Simulation summary

r²SCAN run on TaNi7 in I4/mmm, no. 139 (remark: the magnetic order is undecided) finished: magnetization M = 0.3 μB per atom
r²SCAN+U run on BaNi2F6 in Pnma finished: magnetization M = 0.0 μB per atom
r²SCAN run on CuIn3P2S2 in P-4m2 finished: magnetization M = 0.0 μB per atom
r²SCAN run on K2Ca2Si2O7 in C2/m, no. 12 finished: magnetization M = 0.0 μB per atom
HSE run on BeGeN2 in Pna21, no. 33 finished: magnetization M = 0.0 μB per atom
r²SCAN run on ordered BeGe0.5Si0.5N2 in I-4, no. 82 finished: magnetization M = 0.0 μB per atom
optB86b-vdW run on ZrBr in R-3m finished: magnetization M = 0.0 μB per atom
r²SCAN run on BaSn2S5 in Pccn finished: magnetization M = 0.0 μB per atom
r²SCAN run on TaWC in P3m1, no. 156 finished: magnetization M = 0.0 μB per atom
r²SCAN+rVV10 run on raspite (PbWO4) finished: magnetization M = 0.0 μB per atom
r²SCAN+rVV10 run on InSbBr6 in C2, no. 5 finished: magnetization M = 0.0 μB per atom
vdW-DF-cx run on W2N3 in P63/mmc finished: magnetization M = 0.0 μB per atom